DFT results

When Nb3Fe2Pd (space group P4/mmm) is calculated with HSEsol, the calculated bandgap energy is 0.00 eV.
When SnSiGe2 (space group Fmm2) ((010) in-plane biaxial strain of +1.5%) is calculated with GGA-PBEsol, the calculated bandgap energy is 0.00 eV.